{"formula": "SnRbCl2F", "sg": "P21/m", "xc": "r2SCAN+rVV10 shifted to the HSE06 gap", "refractive index at long wavelengths": 1.91, "electronic permittivity": 3.64, "refractive index at 589 nm": 1.97, "birefringence at long wavelengths": 0.210, "birefringence at 589 nm": 0.247, "Abbe number": 19}
{"formula": "C4H6AgN3O5", "sg": "Pnma", "xc": "r2SCAN+rVV10 shifted to the HSE06 gap", "refractive index at long wavelengths": 1.69, "electronic permittivity": 2.85, "refractive index at 589 nm": 1.71, "birefringence at long wavelengths": 0.158, "birefringence at 589 nm": 0.171, "Abbe number": 42}
{"formula": "SrRb2I3Br", "sg": "Immm", "xc": "r2SCAN shifted to the HSE06 gap+SOC", "refractive index at long wavelengths": 1.72, "electronic permittivity": 2.95, "refractive index at 589 nm": 1.76, "birefringence at long wavelengths": 0.028, "birefringence at 589 nm": 0.032, "Abbe number": 25}
{"formula": "Zr(H2PO4)(PO4)·2H2O", "sg": "P21", "xc": "r2SCAN+rVV10 shifted to the HSE06 gap", "refractive index at long wavelengths": 1.57, "electronic permittivity": 2.46, "refractive index at 589 nm": 1.58, "birefringence at long wavelengths": 0.023, "birefringence at 589 nm": 0.025, "Abbe number": 57}
{"formula": "LiNiO2 (lithium nickel oxide)", "sg": "P21/c", "xc": "r2SCAN+U shifted to the HSE06 gap", "refractive index at long wavelengths": 2.42, "electronic permittivity": 5.85, "refractive index at 589 nm": 2.69, "birefringence at long wavelengths": 0.330, "birefringence at 589 nm": 0.410, "onset of direct absorption at 1 per μm [eV]": 2.62}
{"formula": "ZnNa3H5", "sg": "I4/mcm", "xc": "r2SCAN shifted to the HSE06 gap", "refractive index at long wavelengths": 1.77, "electronic permittivity": 3.12, "refractive index at 589 nm": 1.82, "birefringence at long wavelengths": 0.016, "birefringence at 589 nm": 0.017, "Abbe number": 21}
{"formula": "NpBi2Rb3Te6", "sg": "C2/m", "xc": "r2SCAN+rVV10 shifted to the HSE06 gap", "refractive index at long wavelengths": 2.79, "electronic permittivity": 7.80, "refractive index at 589 nm": 3.17, "birefringence at long wavelengths": 0.249, "birefringence at 589 nm": 0.414, "onset of direct absorption at 1 per μm [eV]": 2.60}
{"formula": "InGdI6", "sg": "C2", "xc": "r2SCAN+rVV10 shifted to the HSE06 gap", "refractive index at long wavelengths": 2.21, "electronic permittivity": 4.89, "refractive index at 589 nm": 2.39, "birefringence at long wavelengths": 0.049, "birefringence at 589 nm": 0.092, "onset of direct absorption at 1 per μm [eV]": 2.54}
{"formula": "Cs2PdBr4", "sg": "P4/mmm", "xc": "r2SCAN+rVV10 shifted to the HSE06 gap", "refractive index at long wavelengths": 1.77, "electronic permittivity": 3.13, "refractive index at 589 nm": 1.82, "birefringence at long wavelengths": 0.203, "birefringence at 589 nm": 0.252, "Abbe number": 17}
{"formula": "NaCaPuBr6", "sg": "P-31c", "xc": "r2SCAN+rVV10 shifted to the HSE06 gap", "refractive index at long wavelengths": 1.73, "electronic permittivity": 2.98, "refractive index at 589 nm": 1.75, "birefringence at long wavelengths": 0.027, "birefringence at 589 nm": 0.030, "Abbe number": 42}
{"formula": "K3Rb2S3", "sg": "I4/m", "xc": "r2SCAN+rVV10 shifted to the HSE06 gap", "refractive index at long wavelengths": 1.85, "electronic permittivity": 3.41, "refractive index at 589 nm": 1.90, "birefringence at long wavelengths": 0.074, "birefringence at 589 nm": 0.083, "Abbe number": 20}
{"formula": "InTeI", "sg": "P21/c", "xc": "r2SCAN+rVV10 shifted to the HSE06 gap", "refractive index at long wavelengths": 2.55, "electronic permittivity": 6.50, "refractive index at 589 nm": 2.85, "birefringence at long wavelengths": 0.166, "birefringence at 589 nm": 0.250, "onset of direct absorption at 1 per μm [eV]": 2.54}
{"formula": "Sc2Ba3O5F2", "sg": "I4/mmm", "xc": "r2SCAN shifted to the HSE06 gap", "refractive index at long wavelengths": 1.87, "electronic permittivity": 3.50, "refractive index at 589 nm": 1.90, "birefringence at long wavelengths": 0.021, "birefringence at 589 nm": 0.024, "Abbe number": 41}
{"formula": "C11H13Cl2N3OPt", "sg": "P-1", "xc": "r2SCAN+rVV10 shifted to the HSE06 gap", "refractive index at long wavelengths": 1.84, "electronic permittivity": 3.39, "refractive index at 589 nm": 1.91, "birefringence at long wavelengths": 0.416, "birefringence at 589 nm": 0.479, "Abbe number": 16}
{"formula": "KCo(HCO2)3 (potassium cobalt formate)", "sg": "P6322", "xc": "r2SCAN+U shifted to the HSE06 gap", "refractive index at long wavelengths": 1.54, "electronic permittivity": 2.37, "refractive index at 589 nm": 1.56, "birefringence at long wavelengths": 0.088, "birefringence at 589 nm": 0.095, "Abbe number": 46}
{"formula": "Cs3CeAc3S8", "sg": "R-3m", "xc": "r2SCAN+rVV10 shifted to the HSE06 gap", "refractive index at long wavelengths": 2.05, "electronic permittivity": 4.22, "refractive index at 589 nm": 2.17, "birefringence at long wavelengths": 0.125, "birefringence at 589 nm": 0.178, "onset of direct absorption at 1 per μm [eV]": 2.75}
{"formula": "V2PaK3O8", "sg": "C2/m", "xc": "r2SCAN shifted to the HSE06 gap", "refractive index at long wavelengths": 1.91, "electronic permittivity": 3.63, "refractive index at 589 nm": 2.00, "birefringence at long wavelengths": 0.057, "birefringence at 589 nm": 0.028, "onset of direct absorption at 1 per μm [eV]": 2.69}
{"formula": "starovaite (V3Cu5KO13)", "xc": "r2SCAN shifted to the HSE06 gap", "refractive index at long wavelengths": 2.14, "electronic permittivity": 4.60, "refractive index at 589 nm": 2.23, "birefringence at long wavelengths": 0.131, "birefringence at 589 nm": 0.139, "Abbe number": 16}
{"formula": "Zn2TlCs2F7", "sg": "I4/mmm", "xc": "r2SCAN shifted to the HSE06 gap", "refractive index at long wavelengths": 1.66, "electronic permittivity": 2.76, "refractive index at 589 nm": 1.68, "birefringence at long wavelengths": 0.001, "birefringence at 589 nm": 0.001, "Abbe number": 49}
{"formula": "BiPtF7", "sg": "P21/c", "xc": "r2SCAN shifted to the HSE06 gap+SOC", "refractive index at long wavelengths": 1.80, "electronic permittivity": 3.22, "refractive index at 589 nm": 1.84, "birefringence at long wavelengths": 0.033, "birefringence at 589 nm": 0.040, "Abbe number": 24}
{"formula": "Zn2CuF6", "sg": "P21/c", "xc": "r2SCAN shifted to the HSE06 gap", "refractive index at long wavelengths": 1.47, "electronic permittivity": 2.17, "refractive index at 589 nm": 1.48, "birefringence at long wavelengths": 0.047, "birefringence at 589 nm": 0.050, "Abbe number": 86}
{"formula": "Bi4Au3La3", "sg": "I-43d", "xc": "r2SCAN+rVV10 shifted to the HSE06 gap", "refractive index at long wavelengths": 5.08, "electronic permittivity": 25.8, "refractive index at 589 nm": 4.48, "onset of direct absorption at 1 per μm [eV]": 1.07, "calculated onset above band gap [eV]": 0.30, "onset of direct absorption at 10 per μm [eV]": 1.16}
{"formula": "MnNaKSi4O10", "sg": "P-1", "xc": "r2SCAN+U shifted to the HSE06 gap", "refractive index at long wavelengths": 1.55, "electronic permittivity": 2.39, "refractive index at 589 nm": 1.56, "birefringence at long wavelengths": 0.008, "birefringence at 589 nm": 0.008, "Abbe number": 65, "measured": "refractive index 1.551 (manaksite, middle principal value, white light)"}
{"formula": "Li7MoO6", "sg": "P1", "xc": "r2SCAN+U shifted to the HSE06 gap", "refractive index at long wavelengths": 1.96, "electronic permittivity": 3.86, "refractive index at 589 nm": 2.05, "birefringence at long wavelengths": 0.084, "birefringence at 589 nm": 0.123, "onset of direct absorption at 1 per μm [eV]": 1.91}